Sr2MgReO6 (Fm-3m) was studied in PBE, where its density of electronic states g(E) within roughly 0.2 eV on either side of the Fermi level equals 0.371 states/eV per atom and its spin polarisation near the Fermi level equals 75.51 %.

Within PBEsol, AgHgIn₆ (P6̄m2) is found to have a density of electronic states g(E) within roughly 0.2 eV on either side of the Fermi level of 0.396 states/eV per atom.